Simulation summary

## ordered Hf<sub>0.5</sub>Zr<sub>0.5</sub>Se<sub>2</sub> (Pc, No. 7)
rev-vdW-DF2 results
remark: doubtful
mean electron mass: 0.84 electron masses

## Zr<sub>3</sub>Mn<sub>3</sub>Ge<sub>2</sub>Si, (10-10)-oriented film, ~11 Å thick, indexed on the ordered crystal's axes
PBEsol+DMFT results
largest lasting moment of a d shell in the paramagnet: 2.901 μB
largest instantaneous moment of a d shell: 3.226 μB